Calculated properties

Calculations on holes in LiBrO4·3H2O (P63mc) with HSE06 + SOC yield a Seebeck coefficient at 900 K and a carrier concentration of 1e+18 cm⁻³ of 851 uV/K, a Seebeck coefficient at 900 K and a carrier concentration of 1e+19 cm⁻³ of 652 uV/K, a Seebeck coefficient at 900 K and a carrier concentration of 1e+20 cm⁻³ of 454 uV/K and a Seebeck coefficient at 900 K and a carrier concentration of 1e+21 cm⁻³ of 258 uV/K. Calculations on hole carriers in SnPb7Te8 (Fm-3m) with HSE06 + SOC yield a Seebeck coefficient at 900 K and a carrier concentration of 1e+18 cm⁻³ of -36 uV/K, a Seebeck coefficient at 900 K and a carrier concentration of 1e+19 cm⁻³ of 54 uV/K, a Seebeck coefficient at 900 K and a carrier concentration of 1e+20 cm⁻³ of 236 uV/K and a Seebeck coefficient at 900 K and a carrier concentration of 1e+21 cm⁻³ of 102 uV/K. Calculations on electrons as charge carriers in wurtzite-stannite HgCu2GeS4 with HSE06 + SOC yield a Seebeck coefficient at 900 K and a carrier concentration of 1e+18 cm⁻³ of -408 uV/K, a Seebeck coefficient at 900 K and a carrier concentration of 1e+19 cm⁻³ of -219 uV/K and a Seebeck coefficient at 900 K and a carrier concentration of 1e+20 cm⁻³ of -83 uV/K. Calculations on electrons as charge carriers in rocksalt MgSe with r²SCAN + SOC yield a Seebeck coefficient at 900 K and a carrier concentration of 1e+18 cm⁻³ of -583 uV/K, a Seebeck coefficient at 900 K and a carrier concentration of 1e+19 cm⁻³ of -386 uV/K, a Seebeck coefficient at 900 K and a carrier concentration of 1e+20 cm⁻³ of -197 uV/K and a Seebeck coefficient at 900 K and a carrier concentration of 1e+21 cm⁻³ of -64 uV/K. With HSE06 + SOC, we obtain for hole carriers in Ti3ZrSr4O12 (Pmmm) a Seebeck coefficient at 900 K and a carrier concentration of 1e+18 cm⁻³ of 830 uV/K, a Seebeck coefficient at 900 K and a carrier concentration of 1e+19 cm⁻³ of 632 uV/K, a Seebeck coefficient at 900 K and a carrier concentration of 1e+20 cm⁻³ of 434 uV/K and a Seebeck coefficient at 900 K and a carrier concentration of 1e+21 cm⁻³ of 238 uV/K. With HSE06 + SOC, we obtain for hole carriers in Sc2TeS2 (Immm) a Seebeck coefficient at 900 K and a carrier concentration of 1e+18 cm⁻³ of 556 uV/K, a Seebeck coefficient at 900 K and a carrier concentration of 1e+19 cm⁻³ of 361 uV/K, a Seebeck coefficient at 900 K and a carrier concentration of 1e+20 cm⁻³ of 193 uV/K and a Seebeck coefficient at 900 K and a carrier concentration of 1e+21 cm⁻³ of 103 uV/K. With HSE06 + SOC, we obtain for hole carriers in beta-V2Zn2O7 a Seebeck coefficient at 900 K and a carrier concentration of 1e+18 cm⁻³ of 793 uV/K, a Seebeck coefficient at 900 K and a carrier concentration of 1e+19 cm⁻³ of 595 uV/K, a Seebeck coefficient at 900 K and a carrier concentration of 1e+20 cm⁻³ of 397 uV/K and a Seebeck coefficient at 900 K and a carrier concentration of 1e+21 cm⁻³ of 204 uV/K. With r²SCAN + SOC, we obtain for hole carriers in Ir3DyB2 (P6/mmm) (remark: The undoped crystal's own electrons and holes change the coefficient by 10 μV/K or more up to 10²¹ per cm³ at 300 K, up to 10²¹ at 600 K and up to 10²¹ at 900 K, and the second set's often at heavier doping and lower temperature too. Those values, of which some even have their sign reversed, hang on the overlap, and on giving electrons and holes the same relaxation time. r2SCAN can close a real gap. In the DFT code and without spin-orbit coupling, HSE06 gives these bands no gap) a Seebeck coefficient at 900 K and a carrier concentration of 1e+18 cm⁻³ of -28 uV/K, a Seebeck coefficient at 900 K and a carrier concentration of 1e+19 cm⁻³ of -28 uV/K, a Seebeck coefficient at 900 K and a carrier concentration of 1e+20 cm⁻³ of -28 uV/K and a Seebeck coefficient at 900 K and a carrier concentration of 1e+21 cm⁻³ of -28 uV/K. Calculations on hole carriers in SnInSe3 (P-1) with HSE06 + SOC yield a Seebeck coefficient at 900 K and a carrier concentration of 1e+18 cm⁻³ of 4 uV/K, a Seebeck coefficient at 900 K and a carrier concentration of 1e+19 cm⁻³ of 4 uV/K, a Seebeck coefficient at 900 K and a carrier concentration of 1e+20 cm⁻³ of 5 uV/K and a Seebeck coefficient at 900 K and a carrier concentration of 1e+21 cm⁻³ of 9 uV/K. Calculations on electrons as charge carriers in Au2BaS2 (I4_1/amd) with HSE06 + SOC yield a Seebeck coefficient at 900 K and a carrier concentration of 1e+18 cm⁻³ of -618 uV/K, a Seebeck coefficient at 900 K and a carrier concentration of 1e+19 cm⁻³ of -420 uV/K, a Seebeck coefficient at 900 K and a carrier concentration of 1e+20 cm⁻³ of -230 uV/K and a Seebeck coefficient at 900 K and a carrier concentration of 1e+21 cm⁻³ of -84 uV/K. With HSE06 + SOC, we obtain for hole carriers in BeZn3S4 (I-42m) a Seebeck coefficient at 900 K and a carrier concentration of 1e+18 cm⁻³ of 739 uV/K, a Seebeck coefficient at 900 K and a carrier concentration of 1e+19 cm⁻³ of 541 uV/K, a Seebeck coefficient at 900 K and a carrier concentration of 1e+20 cm⁻³ of 345 uV/K and a Seebeck coefficient at 900 K and a carrier concentration of 1e+21 cm⁻³ of 164 uV/K. With r²SCAN + SOC, we obtain for hole carriers in RbSb4F13 (I4/m) (remark: The holes are so heavy that they may hop rather than move in bands, which the calculation assumes) a Seebeck coefficient at 900 K and a carrier concentration of 1e+18 cm⁻³ of 846 uV/K, a Seebeck coefficient at 900 K and a carrier concentration of 1e+19 cm⁻³ of 648 uV/K, a Seebeck coefficient at 900 K and a carrier concentration of 1e+20 cm⁻³ of 450 uV/K and a Seebeck coefficient at 900 K and a carrier concentration of 1e+21 cm⁻³ of 252 uV/K.